DFT results

- ZnInSnSe4 (Imma): r2SCAN+rVV10 colour CIELAB (L*) 61, colour CIELAB (a*) 0.00, colour CIELAB (b*) -6, colour CIELAB (C*) 6
- orthorhombic AuF (Pnma, No. 62): r2SCAN+rVV10 sunlight absorbed by an opaque piece 67 %, daylight through a 10 nm film 51 %, width of hyperbolic range 0.00 eV, mean interband ε2 from 800 to 2500 nm 4.1
- Zr5NiSb3 (P63/mcm): DFT (r2SCAN) mean Bader charge (Zr) 1.21 e, mean Bader charge (Ni) -1.35 e, mean Bader charge (Sb) -1.56 e
- hexagonal Sn4Y5 (P6_3/mcm, No. 193): DFT (r2SCAN) nearest neighbours (Y–Sn) 2.99 Å, nearest neighbours (Y–Y) 3.30 Å